Crystal & Space group & System & Functional & Remark & A_iso(⁵⁵Mn) [MHz] & Axial hyperfine constant b(⁵⁵Mn) (A∥ = A_iso + 2b) [MHz] \\
\hline
monoclinic ZrO2 & P21/c & Mn on Zr's site, charge +1, spin 2, about C1 symmetry, nucleus: Mn with 6 O at 1.83 to 2.05 Å, part of the defect and with the most spin & HSE06 & transition-metal guests' couplings missed their lab check; the orbital term is left out, and may be large & -98.6 & 6.06 \\